First-principles data

| Formula | Case | Theory | Remark | Reaction energy of the ligand's uptake [eV] |
|---|---|---|---|---|
| ZrO2(-111) (monoclinic, fluorinated surface, 18.0 F/nm²) | reaction Zr* + F* + H2(g) → ZrH* + HF(g) at a top Zr atom (originally bonded to 6 F; already out on the surface, 6.4 Å from its lattice site), in a rebuilt form of the surface, 1.33 nm² cell | HSE06-D3(BJ)//r2SCAN+rVV10 | not checked against measurements; includes a rearrangement of the surface; the surface has many rebuilt forms, and lower ones may exist; the surface is metastable, as it has a lower form | 2.05 |